compound; symmetry; functional; ΔEf [eV/atom]
Ba8O7; No. 225; r2SCAN+rVV10; -2.60
LiCrV2S4; P3m1; DFT (r2SCAN); -1.26